First-principles data

According to HSE06, S (P3221) (+3% uniaxial strain along [1-100], other dimensions held) has a theoretical electronic band gap of 2.85 eV. Experimentally, unstrained S (orthorhombic, Fddd) has a band gap of 2.6 eV.

According to PBEsol, Nb2Cs2I3Br3 (#38) ((001)-plane biaxial strain: -0.5%) has a theoretical min. direct gap of 0.878 eV.

At the rVV10 level, GeSe2 (germanium(IV) selenide) (#164) shows a density of states at the Fermi energy of 0.381 states/eV per atom, a mean Fermi speed of 3.162 10⁵ m/s and a relative energy E_rel (reference: I-42d structure) of 133.6 meV atom⁻¹.

According to PBEsol, AlGa2P2N (#156) ((11-20)-plane biaxial strain: -0.5%) has a theoretical electronic band gap of 0.00 eV.

According to PBE+U, BiRh2CrO6 (R3) has a formation energy of -1.48 eV/atom.

At the r2SCAN level, rutile palladium(IV) oxide (remark: doubtful: it includes the strain energy of another functional's geometry) shows a formation energy of -0.45 eV/atom.

At the LDA (VWN) level, TlCu2Se2 (#139) ((100)-plane biaxial strain: +2.4%) shows an electronic density of states near the Fermi level (within about 0.2 eV) of 0.442 states/eV per atom.

At the r2SCAN+rVV10 level, GeSSe (#156) shows a theoretical electronic band gap of 0.21 eV.

According to LDA (VWN), Pt2Ge (#62) has an electronic density of states near the Fermi level (within about 0.4 eV) of 0.241 states/eV per atom.

According to r2SCAN, ordered Ta0.5Nb0.5N (#44) has an electronic density of states near the Fermi level (within about 0.2 eV) of 0.042 states/eV per atom.

At the PBE level, YScO3 (yttrium orthoscandate) (#140) shows a formation energy of -3.34 eV/atom.

At the SevenNet-l3i5 (machine-learned potential) level, AlBiLa2O6 (#148) shows a formation energy of -2.69 eV/atom.